DFT results

formula & system & theory & result \\
\hline
complex of PtH$_2$(CO)$_2$ with BH$_2$CH$_3$ formed when PtH(CH$_3$)(CO)$_2$ and BH$_3$ exchange ligands in the gas phase & S = 0 & ωB97X-D3(BJ) & r(Pt–C) of the scissile bond 3.47 Å; Mayer bond order of the Pt–C bond broken in the reaction 0.00; r(B–H) of the scissile bond 1.33 Å; Mayer bond order of the B–H bond broken in the reaction 0.57; Pt–H distance (bond formed in the reaction) 1.84 Å; Pt-H Mayer bond order (bond formed by the reaction) 0.35 \\
transition state of the gas-phase protolysis Pt(CH3)3Cp + HI → Pt(CH3)3I + CpH & on the S = 0 spin surface & ωB97X-D3(BJ) & Pt-C distance (breaking bond) 2.39 Å; MBO(Pt–C) for the breaking bond 1.08; H-I distance (breaking bond) 2.12 Å; MBO(H–I) for the breaking bond 0.48; Pt-I distance (forming bond) 4.00 Å; Mayer bond order (MBO) of the Pt–I bond being formed 0.06 \\
product complex of the gas-phase ligand exchange Pt(CH3)2(cod) + Al(N(CH3)2)3 → Pt(N(CH3)2)(CH3)(cod) + Al(N(CH3)2)2(CH3) & singlet; cod: 1,5-cyclooctadiene & ωB97X-D3(BJ) & r(Pt–C) of the scissile bond 3.43 Å; Mayer bond order of the Pt–C bond broken in the reaction 0.04; r(Al–N) of the scissile bond 2.03 Å; Mayer bond order of the Al–N bond broken in the reaction 0.56; Pt–N distance (bond formed in the reaction) 2.10 Å; Pt-N Mayer bond order (bond formed by the reaction) 0.47 \\
the transition state of the gas-phase ligand exchange PtH2(CH3)Cp + BH3 → PtH3Cp + BH2CH3 & singlet path & ωB97X-D3(BJ) & Pt-C distance (breaking bond) 2.10 Å; MBO(Pt–C) for the breaking bond 0.79; B-H distance (breaking bond) 1.22 Å; MBO(B–H) for the breaking bond 0.86; Pt-H distance (forming bond) 2.11 Å; Mayer bond order (MBO) of the Pt–H bond being formed 0.07 \\